DFT results

compound & space group & system & functional & remark & electrical resistivity as a 5 nm thin film at 295 K [uOhm cm] & electrical resistivity as a 10 nm thin film at 295 K [uOhm cm] & electrical resistivity as a 20 nm thin film at 295 K [uOhm cm] \\
\hline
Au$_{2}$Ca & #74 & (100) surface orientation, [010] transport direction, no grain boundaries, purely diffuse surface scattering & r2SCAN + a Boltzmann size-effect model & not checked against measurements; its bulk resistivity comes from a calculation that missed its lab check & 30.6 & 24.5 & 21.1 \\